First-principles data

Within r²SCAN+rVV10, the band of the rock of CH3 bonded to N (mixed with the antisymmetric N-C stretch of CH3 bonded to N; the 2nd highest in wavenumber of 3 such; one mode per cell) at the reacting site before the step O-Hf(C5H5)(NMe2)(OH)* + H2O → O-Hf(C5H5)(OH)2* + HNMe2 (earlier: HfCp(NMe2)3 binds at O-H and loses NMe2 as HNMe2, then H2O replaces the grafted group's NMe2 with OH, releasing HNMe2) on hydroxylated α-cristobalite SiO2(101) (single silanols, 4.9 OH/nm²) (A_cell = 1.6 nm²) (remark: not checked against measurements) is found to have an infrared intensity (per cell, field normal to the surface) of 3.5 km/mol.